Simulation summary

r²SCAN on r²SCAN+rVV10 geometries run on amorphous SiO2, one HCl molecule, at one cell's bottleneck, in a ring of 7 Si and 7 O atoms, centred 2.22 Å from the nearest atom of the undisturbed glass, closest contact H to O 2.04 Å (remark: not checked against measurements; a learned potential made the glass) finished: permeation barrier (highest point on the lowest-barrier path through the glass, relative to the free gas) = 1.62 eV, Ea for diffusion (highest transition state on the easiest route through the glass vs. the most stable site) = 1.80 eV